O vacancy with added F near the amorphous Al₂O₃/amorphous InGaZnO₄ interface, 2.5 Å into the a-InGaZnO₄ from interface 2 by r2SCAN (remark: one site in one model; not checked against measurements) => binding energy E_b referenced to an isolated F atom, positive for a bound state, for the Fermi level at the conduction band minimum of amorphous InGaZnO₄ 5.17 eV